{"formula": "aluminum and scandium co-doped monoclinic HfO2 (P21/c) on 6.25% and 6.25% of cation sites respectively, with 3.12% of O sites vacant for charge compensation", "case": "stress-free, one quasi-random Hf28Al2Sc2O62 cell", "xc": "r²SCAN", "remark": "not checked against measurements", "ΔE vs. Pca2_1 [meV per formula unit]": -56.5}